Computed values

Calculations on bcc Mo Σ5 (001) twist grain boundary containing W (one solute atom per 0.99 nm²) with DFT (PBEsol) (remark: the same calculation in r2SCAN missed its lab check) yield a lowest segregation energy, referenced to a substitutional site in bulk Mo (negative values favour segregation) of 0.03 eV.
With DD-PBE0, we obtain for interstitial Cl in a non-crystalline In-Ga-Zn mixed oxide (In:Ga:Zn = 1:3:2 by moles of metal) (at a site where it rests at charge -1 as a chloride ion, with Cl bonded to Ga at 2.52 Å, Ga at 2.59 Å, Zn at 2.67 Å, Fermi level at the conduction band minimum, against ½Cl2) (remark: a learned potential made the glass; not checked against measurements; one site in one model) a formation energy of the defect in the -1 charge state of -1.41 eV.
Calculations on a Si atom (bonded to 4 O at 1.59 to 1.61 Å; 6.1 Å into the amorphous SiO2 from the interface) in a stack of SiO2 on Si0.5Ge0.5(001) pseudomorphic to Si with r2SCAN ΔSCF on HSE06 geometries (remark: atoms' shifts narrowly missed their lab check; one small model of the interface; the alloy is an ordered stand-in; the frozen core made Si's shifts 12% too large in test molecules; includes this model's interface dipole) yield a silicon 2p binding energy minus its average over the interior of the Si0.5Ge0.5 of 4.17 eV.
With r2SCAN + Landauer transport, we obtain for the Σ5 (430)/(100)[001] asymmetric tilt grain boundary in fcc Cu (remark: this method missed its lab check) a specific resistance of 0.213 fΩ m², an average electron reflection coefficient, incident from the (430) grain of 21.7 %, an average electron reflection coefficient, incident from the (100) grain of 17.3 % and a Landauer conductance per unit area of 0.9148 ×10¹⁵ S/m².
With DFT (r2SCAN), we obtain for Sc,Nb co-doped antipolar orthorhombic Pbca HfO2 with 12.5% Sc and 12.5% Nb on the cation sites (stress-free, one quasi-random Hf24Sc4Nb4O64 cell) (remark: not checked against measurements) a relative energy with respect to the ferroelectric Pca2_1 phase of -13.2 meV per formula unit.
Calculations on an interstitial Bi atom in organosilicate glass (SiCOH) with 25% CH2 bridges (charge 0, mean over cells) with HSE06 on r2SCAN geometries (remark: not checked against measurements; the glass is a bond-switching model; a saddle is unconfirmed) yield an overall barrier to travel 10 Å from the most stable position of 1.80 eV.
Calculations on a Pt interstitial defect in rhombohedral LaAlO3 (R-3c, rhombohedral) with r2SCAN with HSE06 band edges (remark: a lower state may be missing; a further charge may be stable) yield a lowest stable defect charge state of 0.00 e.
With scalar-relativistic MP2, we obtain for an isolated neutral V–Rh atom pair (lowest electronic state found, relative to the separate atoms) (remark: not checked against measurements) an interaction potential at an internuclear distance of 0.3 Å of 6944.7 eV, an interaction potential at an internuclear distance of 0.35 Å of 4646.5 eV, an interaction potential at an internuclear distance of 0.4 Å of 3242.9 eV, an interaction potential at an internuclear distance of 0.45 Å of 2330.5 eV, an interaction potential at an internuclear distance of 0.5 Å of 1714.8 eV and an interaction potential at an internuclear distance of 0.7 Å of 532.6 eV.